Computed values

| Formula | Symmetry | Method | Bulk modulus [GPa] |
|---|---|---|---|
| Hf1 Nb3 O8 | Immm | MACE-MPA-0 (machine-learned potential) | 224 |